Simulation summary

Ca2GeO4 (space group Pnma), (100) surface
functional: G0W0 from r2SCAN, with the vacuum from r2SCAN
G0W0 electron affinity of the most stable surface: 0.02 eV
E_vac − E_VBM (G0W0, lowest-energy surface): 6.50 eV

CdAlSbTe(112̄0) surface (space group R3m)
functional: band alignment in G0W0 (on r2SCAN's bands)
G0W0 electron affinity of the most stable surface: 3.87 eV